HSE06 gives Sc₆AlN₇ (Immm) (biaxially strained by +1.6% in the (001) plane, cell otherwise fixed) (remark: doubtful: two programs disagree under PBEsol) an energy relative to the unstrained cell of 9.432 meV/atom. HSE06 gives ordered AlP₀.₃₇₅As₀.₅Sb₀.₁₂₅ (Pm) a calculated smallest direct gap of 1.405 eV. PBEsol gives HfNbSn (I4mm) a resistivity times mean free path, ρλ (mean over directions) of 14.45 10⁻¹⁶ Ω m², a resistivity times mean free path, ρλ (in the basal plane) of 17.23 10⁻¹⁶ Ω m², a resistivity times mean free path, ρλ (along c) of 10.93 10⁻¹⁶ Ω m², a Poisson's ratio (Hill average) of 0.293, a longitudinal speed of sound in a polycrystal of 4.630 km/s and a transverse speed of sound in a polycrystal of 2.507 km/s. HSE06 gives Hg₂Zn₄Se₃Te₃ (P3m1) a calculated smallest direct gap of 0.255 eV. r²SCAN predicts that Lu4PAsBiSb (P2/m) (on the lattice of Sc4PAsBiSb) has a mean distance to the nearest neighbour of 2.773 Å and a mean distance from the Lu site to its 6 nearest neighbours of 2.836 Å. HSE06 gives ScMo₅ (C2/m) (biaxially strained by +1.5% in the (001) plane, cell otherwise fixed) a calculated band gap of 0.0 eV. WC gives ScZrNi₂ (Fm3̄m) (lattice fixed to that of ScZrRu₂) a calculated band gap of 0.0 eV. HSE06 gives TaIrCoAl (P4mm) a calculated band gap of 0.0 eV. PET-OMat-S+D3(BJ) (machine-learned potential) gives Sb₄O₂S₂TeSe (Cm) (+1% uniaxial deformation along [010]) a lowest optical phonon at the zone centre (negative if imaginary) of 36.69 cm⁻¹. r²SCAN predicts that BaCu₂GeSe₄ (I222) has a calculated band gap of 0.4 eV. As measured, BaCu2GeSe4 (trigonal, P31) has a band gap of 1.88 eV (single crystal). Stillinger-Weber (force field) predicts that ordered Cd₀.₂₅Hg₀.₂₅Zn₀.₅Te (Cm) (-1% uniaxial deformation along [100]) (remark: without LO-TO splitting) has a highest zone-center phonon of 268 cm⁻¹. optB88-vdW gives In₃NAs₂ (P3m1) a density of states within about 0.2 eV of the Fermi level of 0.132 states/eV per atom. rev-vdW-DF2 predicts that 2H-TaSe₂ (+1.6% strain along [11̄00], no Poisson relaxation) (remark: without LO-TO splitting) has a highest zone-center phonon of 254 cm⁻¹. HSE06 gives Zr₂N₂Te (P6₃/mmc) a formation energy of -1.6 eV per atom. MACE-MPA-0 (machine-learned potential) gives Ag₂Si (R3̄m) a shear modulus (Hill average) of 16.98 GPa, a Young's modulus (Hill average) of 47.64 GPa, an elastic constant C11 of 115.5 GPa, an elastic constant C12 of 76.73 GPa, an elastic constant C13 of 57.99 GPa and an elastic constant C33 of 120.0 GPa. r²SCAN+rVV10 gives K₂SCl₆ (C2/m) (remark: doubtful: it includes the strain energy of another functional's geometry) a formation energy of -1.2 eV per atom.